Calculations on Al(OiPr)3 adsorbed on α-cristobalite SiO2(101) with 4.9 single silanols per nm² (coverage 0.61 per nm², intact) with r2SCAN+rVV10 yield a deformation energy of the surface of 0.39 eV, a deformation energy of the adsorbate of 0.59 eV, an interaction energy of the deformed adsorbate and surface of -3.12 eV and a nonlocal dispersion term of the adsorption energy of -0.57 eV.
Calculations on imidazole adsorbed on Si(100)-(2×1), with one OH and one H on each dimer, and every OH on the same side of the row (coverage 0.85 per nm², intact) with r2SCAN+rVV10 yield a deformation energy of the surface of 0.26 eV, a deformation energy of the adsorbate of 0.01 eV, an interaction energy of the deformed adsorbate and surface of -1.09 eV and a nonlocal dispersion term of the adsorption energy of -0.23 eV.
With r2SCAN+rVV10, we obtain for CF2 precursor or reactant on a fluorinated monoclinic HfO2(-111) surface with 18.3 fluorine atoms per nm² (coverage 0.76 per nm², intact) (remark: the surface is metastable, as it has a lower form) a deformation energy of the surface of 0.36 eV, a deformation energy of the adsorbate of 0.06 eV, an interaction energy of the deformed adsorbate and surface of -1.45 eV, a nonlocal dispersion term of the adsorption energy of -0.24 eV, a zero-point energy change on adsorption of 0.09 eV and a highest harmonic wavenumber of the adsorbate of 1327 cm-1.
Calculations on MoCl5 adsorbate on a hydroxylated α-Al2O3(0001) surface with a bridging OH coverage of 15.3 per nm² (coverage 0.73 per nm², intact) with r2SCAN+rVV10 (remark: at best metastable, as a reacted form is lower in r2SCAN+rVV10; a bond of the surface opens) yield a deformation energy of the surface of 2.17 eV, a deformation energy of the adsorbate of 1.14 eV, an interaction energy of the deformed adsorbate and surface of -4.39 eV, a nonlocal dispersion term of the adsorption energy of -0.50 eV, a zero-point energy change on adsorption of 0.02 eV and a highest harmonic wavenumber of the adsorbate of 493 cm-1.